DFT results

Ti4CN3 (R-3m, no. 166) by r2SCAN -> cell volume per atom 10 Å3/atom
AlWO4 (C2/m, no. 12) by r2SCAN+U -> mass density 7.67 g/cm3, decomposition energy (negative if stable) -22 meV/atom [expt.: density 7.69 g/cm³ (single crystal)]
RbVCl6 (F-43m, no. 216) by HSE06 -> calculated band-gap energy 1.8 eV
Cs2CuVS4 (Fddd, no. 70) by r2SCAN+rVV10 -> calculated band-gap energy 1.4 eV